{"formula": "orthorhombic CaZnF₄", "sg": "Cmmm", "xc": "vdW-DF-cx", "calculated minimum direct band gap [eV]": 5.323}
{"formula": "rhombohedral IrRu", "sg": "R3̄m", "case": "Fe at the Ru position (Fe_Ru), 1 of 16 replaced", "xc": "SevenNet-l3i5 (machine-learned potential)", "substitutional energy [eV]": 0.16}
{"formula": "orthorhombic NbW₂MoS₈", "sg": "Pmm2", "case": "As at the S position (As_S) (next to 2 Mo and 1 W), 1 of 32 replaced", "xc": "PET-OMat-S (machine-learned potential)", "remark": "doubtful: it includes the strain energy of another functional's geometry", "substitutional energy [eV]": 1.45}
{"formula": "VMoN2", "sg": "P-6m2", "case": "(11-20) surface, 4.2 Å film", "xc": "DFT (PBEsol)", "average nearest-neighbour interatomic distance [Å]": 1.989, "distance between the top and bottom atomic planes of the slab [Å]": 2.677, "shortest nearest-neighbor distance [Å]": 1.924}